First-principles data

free-standing (011) slab of polar orthorhombic (Pca21) ZrO2 with 6 cation layers, P ∥ c, F⁻(ads) on the P+ face and substitutional F_O on the P− face, 1 of each per 38 Å² cell by LDA on r2SCAN+rVV10 geometries (remark: not checked against measurements; rough, as the bare film leaves this phase) → energy change from the bare film (per pair of charges put on the faces, taking up HF and giving off H2O, negative if favorable) -1.633 eV